DFT results

Formula  Symmetry  Case  Functional  Remark  Result
Co₂WSi₃ (cobalt tungsten silicide)  P4̄m2  point defect v(W) (q = 0), 24-site supercell  hybrid DFT (HSE06)  -  calculated gap between filled and empty levels 0.000 eV
CaZrV2O8  I-4m2  (100) surface, 7.0 Å film  r²SCAN+D3(BJ)-ATM  -  surface energy 0.6 J/m2
Hf-Ta-Mn compound HfTa₂Mn₃  P4/mmm  -  DFT-PBEsol  -  transverse speed of sound in a polycrystal 2.667 km/s; elastic Debye temperature 366.3 K
Cr4AgZnS8  I-4m2  neutral Zn-on-Cr antisite, 28-atom cell, from the pure elements  DFT-PBEsol  -  formation energy 1.2 eV
RhClI₂  -  point defect Se(I) in a sheet, 1/16 substitution  hybrid DFT (HSE06)  -  electron affinity 5.0 eV
Ba-Rh-Zn compound BaRh₂Zn₂  I4/mmm  point defect v(Ba) (q = 0), 25 atoms per supercell, pure elements as reference  optPBE-vdW  doubtful: it includes the strain energy of another functional's geometry  formation energy 3.1 eV
Au₈Ga₂Sb (gold gallium antimonide)  C2/m  -  DFT (r2SCAN)  -  density of states within about 0.4 eV of the Fermi level 0.281 states/eV per atom
Ti-Pt-Zn compound Ti₂Pt₃Zn₂  R3̄m  -  rev-vdW-DF2  -  density of states within about 0.4 eV of the Fermi level 0.562 states/eV per atom